First-principles data

Zn5Se4S (space group Imm2), (100) surface
functional: r2SCAN+rVV10
E_surf: 0.57 J m⁻²

γ-TiCu(0 0 1)
functional: r²SCAN
E_surf: 2.02 J m⁻²

La₃Bi₃O₁₁(1 0 0) (space group Pn3̄, cubic)
functional: r²SCAN
remark: perhaps lowered by a distortion
E_surf: 0.48 J m⁻²

Hg₄SeS₃(1 0 0) (space group P4̄3m, cubic)
functional: r²SCAN
E_surf: 0.17 J m⁻²

MnMoN2 (space group Pbcm), (111) surface
functional: r²SCAN
E_surf: 2.39 J m⁻²

CaCu₂Si₂(1 0 1) (space group I4/mmm, tetragonal)
functional: r²SCAN
E_surf: 1.29 J m⁻²

ThGeO4 (space group I41/amd), (310) surface
functional: r²SCAN
E_surf: 1.07 J m⁻²

Mn₅B₆(1 0 1) (space group Cmmm, orthorhombic)
functional: r²SCAN
E_surf: 2.40 J m⁻²